Simulation summary

crystal	symmetry	method	average volume per atom [Å³/atom]
YGaCO	R-3m	PBEsol	13.4